r2SCAN ΔSCF on r2SCAN+rVV10 geometries gives a surface Ru atom (bonded to 9 Ru, and to Si of the adsorbate; level with the adsorbate-free surface's top heavy atom; one of 3 alike) beside reacted SiCl2 (split into ClSi (on Ru) and Cl (on Ru)) on adsorbate-free Ru(0001) (coverage 0.99 per nm²) (remark: its lab check passed, but had no case like this; other products may be lower) a core-level Ru 3d5/2 binding energy (from the Fermi level, calibrated to one measured line) of 279.59 eV, a core-level Ru 3d5/2 binding-energy shift (relative to the substrate's own line) of -0.40 eV, an initial-state part of the Ru 3d5/2 shift (relative to the substrate's own line) of -0.38 eV and a final-state (screening) part of the Ru 3d5/2 shift (relative to the substrate's own line) of -0.02 eV.